DFT results

Task: estimate the DFT (r2SCAN) result for TlSmMo2O8 [P4/nnc] (remark: 4f levels left out).
Answer: hull distance 0.0 meV/atom, crystallographic density D_x 6.03 g cm⁻³ and spin-orbit-corrected formation energy per atom -2.423 eV atom⁻¹

Q: What does DFT (r2SCAN) give for CaMgPd2 [P4/mmm]?
A: The ε_2 at 3 eV excluding the intraband (Drude) term is 5.2 and the ε_2 at 5 eV excluding the intraband (Drude) term is 4.4.

Task: estimate the r2SCAN+rVV10 shifted to the HSE06 gap result for Cs2LiIrBr6 [P-3m1].
Answer: n_⊥c (λ = 589 nm) 1.99 and RI at 589 nm (along c) 1.98

Task: estimate the DFT (r2SCAN) result for Hf5Pd9P7 [Amm2].
Answer: Hf 5d orbital occupancy per atom 3.1, hafnium 5d band centre (filled states only, Fermi level at zero) -3.48 eV, Pd 4d orbital occupancy per atom 9.2, palladium 4d band centre (filled states only, Fermi level at zero) -3.73 eV, P 3p orbital occupancy per atom 3.7 and phosphorus 3p band centre (filled states only, Fermi level at zero) -4.80 eV